| compound | case | method | remark | result |
|---|---|---|---|---|
| F-43m SiGe host with manganese incorporated at 1.56% of the silicon lattice positions (3.7×10²⁰ cm⁻³) | ordered alloy, neutral dopants in a periodic supercell, undoped r2SCAN lattice parameters, without SOC | TASK on r2SCAN geometries | not checked against measurements; its carriers are neither clearly free nor bound; the valence band edge is ill-defined | computed mean energy of the majority-spin in-gap impurity band above the valence band maximum 0.26 eV; computed offset from the valence band maximum to the bottom of the majority-spin in-gap dopant band 0.05 eV; computed in-gap impurity band (IB) upper edge for majority spin (VBM = 0) 0.46 eV; occupation of the spin-up (majority) impurity band in the bandgap 4 %; Mn character of the majority-spin in-gap impurity band 17 %; proportion of the impurity-induced majority-spin gap states on the manganese atom's nearest neighbours 29 % |
| Ge-doped AlN (P63mc, 2.78% of Al sites substituted, 1.3×10²¹ cm⁻³) | periodic neutral impurities, r2SCAN lattice of the undoped host, spin-orbit coupling neglected | TASK on r2SCAN geometries | not checked against measurements | computed mean energy of the majority-spin in-gap impurity band above the valence band maximum 4.20 eV; computed offset from the valence band maximum to the bottom of the majority-spin in-gap dopant band 4.04 eV; computed in-gap impurity band (IB) upper edge for majority spin (VBM = 0) 4.28 eV; occupation of the spin-up (majority) impurity band in the bandgap 100 %; Ge character of the majority-spin in-gap impurity band 36 %; proportion of the impurity-induced majority-spin gap states on the germanium atom's nearest neighbours 51 % |